rev-vdW-DF2 gives the band of the rock of CH3 bonded to Si (the 3rd highest in wavenumber of 4 such; one mode per cell) at the reacting site after the step O-H* + SiMe3Cl → O-SiMe2Cl* + CH4 on α-cristobalite SiO2(101) with 4.9 single silanols per nm² (1.6 nm² cell) (remark: such values missed their lab check in r2SCAN+rVV10; the product may have lower forms) a harmonic frequency of 736 cm-1.
r2SCAN+rVV10 predicts that the band of the symmetric N-H stretch of weakly hydrogen-bonded NH2 bonded to Si (3 modes per cell) at the reacting site before the step N-H* + Hf(OMe)4 → N-Hf(OMe)3* + MeOH on β-Si3N4(0001) functionalized with NH2 at 6.0/nm² and NH at 6.0/nm² (1.5 nm² cell) (remark: such values missed their lab check in r2SCAN+rVV10) has an ω_harm (intensity-weighted mean) of 3499 cm-1 and a harmonic frequency with H replaced by D of 2529 cm-1.